First-principles data

crystal & symmetry & case & functional & remark & shortest Pt–C interatomic distance [Å] & spring constant for stretching between platinum and the closest carbon atom [eV/Å²] & d(Pt–C) for the 2nd closest C atom [Å] & k$_{stretch}$(Pt–C) for the 2nd closest C atom to Pt [eV/Å²] & shortest Pt–Si interatomic distance [Å] & spring constant for stretching between platinum and the closest silicon atom [eV/Å²] \\
\hline
4H-SiC & P6$_3$mc, No. 186 & $\mathrm{Pt_{i}}$ defect, 4H structure, charge-neutral & DFT-PBEsol & from a small supercell, whose images affect the defect strongly & 1.98 & 21.2 & 1.99 & 19.4 & 2.13 & 22.4 \\